Simulation summary

Mo3Se6TaTe2 in P1, no. 1, neutral Se vacancy (V_Se) (site 5 of 6), 24-atom supercell / DFT-LDA / DOS within ~0.4 eV of EF 0.175 states/eV per atom
Br6Cs2MnSr in P-3m1, no. 164, (10-10) surface plane, slab thickness = 6.7 Å / GGA-PBEsol / surface energy 0.08 J m⁻²
La2Sc in R32, no. 155, (10-10) surface plane, slab thickness = 7.1 Å / r2SCAN meta-GGA / average nearest-neighbor distance 3.362 Å / height difference between the highest and lowest nuclei in the film 6.065 Å / separation of the closest pair of atoms 3.249 Å
ordered W0.75Mo0.25 in C2/m, no. 12, Mo-site Pb (Pb_Mo), 1-in-8 replacement / vdW-DF3-opt2 / DOS within ~0.4 eV of EF 0.509 states/eV per atom
ordered Cd0.5Hg0.5Se in Cm, no. 8, (010) surface plane, slab thickness = 10.8 Å / Stillinger-Weber (force field) / surface energy 0.66 J m⁻²
CN6Ti7 in C2/m, no. 12, neutral Ti vacancy (V_Ti) (site 1 of 4), 42-atom supercell / r2SCAN meta-GGA / DOS within ~0.4 eV of EF 0.342 states/eV per atom
La6LuO2Y in Pmma, no. 51 / MACE-MPA-0 (machine-learned potential) / atomic volume 27.8 Å³/atom
cubic CrN, Cr-site Al (Al_Cr), x_Al = 25% / PBEsol+DMFT (remark: not the ground state) / maximum long-time d-shell magnetic moment in the paramagnetic phase 2.765 μ_B / maximum instantaneous local moment of a d shell 2.986 μ_B